Simulation summary

- gaseous GeClBr, name: bromochlorogermylene: ωB97X-D3(BJ) zero-point energy 0.053 eV
- single Ir atom adsorbed at a close-packed step of Cu(100): transition-state theory on RPBE with r²SCAN+rVV10's prefactor (remark: the same calculation in r2SCAN+rVV10 missed its lab check on barriers; the adatom is metastable, as it's lower once it enters or rearranges the surface; the prefactor is assumed, and may be tenfold off) rate per path of descending the step by exchange (25 °C) 130000 s⁻¹, rate per path of descending the step by exchange (100 °C) 4e+06 s⁻¹, rate per path of descending the step by exchange (250 °C) 1.9e+08 s⁻¹, rate per path of descending the step by exchange (400 °C) 1.7e+09 s⁻¹
- Mg5/W(110), most favorable stacked or standing-up configuration: r²SCAN+rVV10 shortest Mg-Mg distance within the cluster 2.89 Å, shortest distance to a surface W atom 2.82 Å, net Bader charge on the cluster 4.00 e, net Hirshfeld spin moment on the cluster 0.0 μB, adhesion energy against the free cluster frozen in this shape (positive if bound) 9.19 eV
- Cu₂Al₃ (space group #164), single-crystalline, (11-20) top surface, I ∥ [0001], specularity parameter p = 0 at all surfaces: r²SCAN + a Boltzmann size-effect model (remark: not checked against measurements; its bulk resistivity comes from a calculation that missed its lab check) thin-film resistivity at 295 K (5 nm thick) 22.9 μΩ cm, thin-film resistivity at 295 K (10 nm thick) 15.9 μΩ cm, thin-film resistivity at 295 K (20 nm thick) 11.9 μΩ cm
- CsCl-type ScIr, r²SCAN geometry: r²SCAN + spin-orbit coupling + Boltzmann transport with a constant mean free path (remark: the same calculation in r2SCAN missed its lab check) apparent carrier density from the size of the mean Hall coefficient at 295 K 0.961 ×10²² cm⁻³, Hall mobility at 295 K per nm of mean free path 1.68 cm²/(V s)
- Al–Br bond cleavage (Al(N(CH₃)₂)2Br* → Al(N(CH₃)₂)2* + Br*) on the Al termination of γ-TiAl(110): optB88-vdW//rev-vdW-DF2 (remark: this method puts whole depositions too far uphill) reaction energy (each species adsorbed separately) 0.28 eV
- Si₄O₅N₂ film on the Si(001) substrate, Si atom (bonded to 1 H at 1.61 Å and 3 Si at 2.33 to 2.35 Å; bonded to the added H; 7.3 Å into the Si from the interface) at interstitial H (charge +1; 8.0 Å into the Si from the interface) in a stack: HSE06 ΔSCF (remark: atoms' shifts narrowly missed their lab check; one small model of the interface; the frozen core made Si's shifts 12% too large in test molecules) core-level Si 2p binding-energy shift (relative to the mean line inside the Si without the defect) 1.13 eV
- the gas-phase dissociative ionization e⁻ + SbO2Cl → SbO2⁺ + Cl + 2 e⁻: ωB97M-V//ωB97X-D3(BJ) (remark: not checked against measurements; unsure, as CCSD(T) disagrees; a ground state's spin is unsure) thermochemical threshold energy at 0 K 12.46 eV